First-principles data

With r2SCAN, we obtain for HfTiCu (P4/nmm) (-0.75% biaxial strain in the (110) plane) a theoretical band-gap energy of 0.00 eV.

With r2SCAN+D3(BJ), we obtain for TiPt2S6 (#148) (1.5 GPa) a harmonic mean of the directional hole effective masses of 0.856 m_e.